Simulation summary

The C_Al defect in wurtzite AlN (charge +1) was studied in r2SCAN + T-matrix (remark: not checked against measurements; the defect's scattering is probably a little low; a charged defect's resonance can depend on the cell's size), where its f_res,min from the phonon scattering phase shifts, sharp or broad resonance equals 9.6 THz.

The Hf_C defect in 3C-SiC in F-43m (charge +2, Hf relaxed off the site, like an interstitial beside a vacancy) was studied in r2SCAN + T-matrix (remark: not checked against measurements; the defect's scattering is probably a little low; a charged defect's resonance can depend on the cell's size), where its f_res,min from the phonon scattering phase shifts, sharp or broad resonance equals 3.8 THz.